Computed values

| Compound | Space group | System | Functional | Remark | Isotropic hyperfine constant a_iso of ¹³⁹La [MHz] | Lanthanum-139 axial hyperfine parameter b (with A∥ = a + 2b) [MHz] |
|---|---|---|---|---|---|---|
| hexagonal lanthanum(III) oxide | P-3m1 | H_i-Sr_La complex, charge -1, spin 1/2, about Cs symmetry, nucleus: La with 7 O at 2.35 to 2.74 Å, 4.84 Å from the atom with the most spin, mean of 2 alike | PBEsol on HSE06 geometries | this charge is never the stable one; the isotropic part lacks core polarization | 23.2 | 4.25 |